DFT results

r2SCAN meta-GGA gives the (101) Ta2Al surface [No. 140] (d_slab = 17.8 Å) a workfunction of 4.17 eV.
HSE03 gives the (10-10) Y3MnAl3Si2 surface [No. 189] (d_slab = 17.7 Å) (remark: not the ground state; doubtful) a workfunction of 2.92 eV.
HSE03 gives a (010)-cut slab of FePd5 (thickness ~11 Å, Pt replacing the outermost Pd atoms) a workfunction of 5.37 eV.
vdW-DF-C09 gives the (110) LiScIrSb surface [No. 216] (d_slab = 11.3 Å) a workfunction of 2.24 eV.
HSE12s+SOC predicts that the (110) surface of Zr2NbIn [P4/mmm] (9.9 Å film) has a workfunction of 4.35 eV.
r2SCAN meta-GGA predicts that the (001) Sc6Ru5Sn surface [No. 71] (d_slab = 20.3 Å) has a workfunction of 3.96 eV.
HSEsol predicts that the (001) surface of YScIr [Pnma] (12.8 Å film) has a workfunction of 2.99 eV.
TM predicts that the (100) Mg5In surface [No. 38] (d_slab = 4.8 Å) has a workfunction of 3.75 eV.
BEEF-vdW predicts that the (010) surface of MgAu3Zn4 [C2/m] (7.3 Å film) has a workfunction of 4.20 eV.
AM05 gives a 2D sheet of ZrSnTeS3 (remark: doubtful) a workfunction of 5.49 eV.
DFT (PBEsol) gives a (100)-cut slab of BaMgAu2Zn (≈9-Å-thick layer) a workfunction of 3.41 eV.
HSE06 hybrid DFT gives the (10-10) Nb2W3Mo4 surface [No. 164] (d_slab = 7.7 Å) a workfunction of 4.02 eV.
r²SCAN+SOC gives the (110) Zr3Ti2Ag surface [No. 123] (d_slab = 4.3 Å) a workfunction of 3.87 eV.
HSE06 hybrid DFT predicts that the (10-10) surface of BaAg2Al [P63/mmc] (7.9 Å film) has a workfunction of 3.14 eV.
r2SCAN meta-GGA predicts that the (001) Rh surface [No. 225] (d_slab = 5.7 Å) has a workfunction of 4.93 eV. Measurements on Rh (fcc, Fm-3m) find a work function of 4.8 eV (photoelectric).
SCAN+rVV10 predicts that a (010)-cut slab of Ti2GaGe3 (around 11 Å in thickness, indices relative to the ordered structure's axes, outermost Ti exchanged for Hf) has a workfunction of 4.65 eV.